First-principles data

With r²SCAN+rVV10, we obtain for a 2-atom Mo cluster on Si(100)-(2×1):F with one F on each dimer atom (putative global minimum, including any reaction with the surface) (remark: this method missed its lab check; an atom lies within the surface; includes the cost of raising sunken adatoms to the surface; it reacts with the surface, and a lower structure may well be missing) an Eb/n relative to isolated adatoms (positive = attractive) of 0.73 eV.

Calculations on a 4-atom Co cluster on TiN(111), with a full layer of O in the places of the next N (lowest form found, unreacted with the surface) with r²SCAN+rVV10 (remark: this method missed its lab check; an idealized termination) yield an Eb/n relative to isolated adatoms (positive = attractive) of 0.14 eV, a binding energy per atom relative to free atoms (positive = bound) of 3.00 eV and an E_frag (2 + 2 atoms, fragments adsorbed) of 1.26 eV.